crystal; space group; theory; result
orthorhombic ZrMoCo2Si2; Pmn2_1; r2SCAN+rVV10; formation energy per atom -0.63 eV/atom
triclinic Na4Sb2O5; P1; r2SCAN meta-GGA; V/N 15.9 Å^3/atom